Within PBEsol+DMFT, Mn2CoGa (F-43m) (+2.4% biaxial strain in the (111) plane, other dimensions held) is found to have a largest screened d-shell local moment in the paramagnetic phase of 3.436 μ_B and a maximum instantaneous local moment of a d shell of 3.624 μ_B.

hexagonal Fe3Sn was studied in PBEsol+DMFT, where its largest screened d-shell local moment in the paramagnetic phase equals 1.890 μ_B, its maximum instantaneous local moment of a d shell equals 2.382 μ_B and its quasiparticle mass renormalisation equals 5.126.

Within PBEsol+DMFT, Hf2Ti2Al3 (No. 191) is found to have a largest screened d-shell local moment in the paramagnetic phase of 0.179 μ_B, a maximum instantaneous local moment of a d shell of 1.637 μ_B and a quasiparticle mass renormalisation of 1.134.

Within PBEsol+DMFT, TiNiCuIn (No. 216) is found to have a largest screened d-shell local moment in the paramagnetic phase of 0.135 μ_B, a maximum instantaneous local moment of a d shell of 1.656 μ_B and a quasiparticle mass renormalisation of 1.236.